First-principles data

[r2SCAN] orthorhombic Mn3Sb2As in Cmcm: ΔE_f = -0.29 eV per atom
[r2SCAN] tetragonal Na2Ba2SnO5 in P4/mmm: mass per unit volume = 5.35 g cm⁻³, energy relative to competing phases = 129 meV per atom, E_coh = 4.50 eV per atom